First-principles data

formula; symmetry; case; functional; remark; calculated energy gap [eV]
monoclinic BiAlPAs; Cm, No. 8; -; evGW0@r2SCAN; -; 0.5
hexagonal RbPbBi; P63mc, No. 186; +2% biaxial strain parallel to (11-20); GW (G0W0 from HSE06); -; 0.5
monoclinic HfTiZr2O2; Pm, No. 6; Pm ordering, 62% unlike pairs; r2SCAN; -; 0.0
LiBaCa3B3N6; R-3m; -; r2SCAN; -; 3.3
MnZnSc4Se8; F-43m; -; r2SCAN; -; 0.6
monoclinic Ca2FeCuO4; C2/m, No. 12; pressurized to 4.5 GPa; HSE06; doubtful; 1.4
tetragonal Pd2CuGa; P4/mmm, No. 123; -1.6% biaxial strain parallel to (001); HSE06; -; 0.0
orthorhombic PtCu3Al; Imm2, No. 44; -; optPBE-vdW; -; 0.0
hexagonal MgZrTe2; P63/mmc, No. 194; pressurized to 1 GPa; MS2; -; 0.3
tetragonal Nb5W4Co; P4/mmm, No. 123; +1.5% biaxial strain parallel to (100); HSE06; "not the ground state; doubtful"; 0.0
triclinic C4H5BrN2O; P-1, No. 2; -3% biaxial strain parallel to (001); r2SCANh; -; 4.9
InGa4PAs4; R3m; at 6 GPa; r2SCAN; -; 0.8